1. elemental silicon, Mn(Si), charge 0, spin 3/2, about C3v symmetry, nucleus: Si with 4 Si at 2.33 to 2.36 Å, 3.96 Å from the atom with the most spin, mean of 3 alike: hybrid DFT (HSE06) (remark: may be spin-contaminated; the isotropic part lacks core polarization) weakest principal silicon-29 hyperfine coupling -6.41 MHz, ²⁹Si principal hyperfine coupling constant (intermediate in magnitude) -6.58 MHz, largest-magnitude principal value of the ²⁹Si hyperfine tensor -9.16 MHz
2. 4H-carborundum in P63mc, O(i)-C(i) complex, 4H polytype, charge +1, spin 1/2, about Cs symmetry, nucleus: Si with 3 C at 1.72 to 1.79 Å and 1 O at 1.74 Å, 1.72 Å from the atom with the most spin: hybrid DFT (HSE06) (remark: the isotropic part lacks core polarization) weakest principal silicon-29 hyperfine coupling 33.6 MHz, ²⁹Si principal hyperfine coupling constant (intermediate in magnitude) 34.4 MHz, largest-magnitude principal value of the ²⁹Si hyperfine tensor 37.3 MHz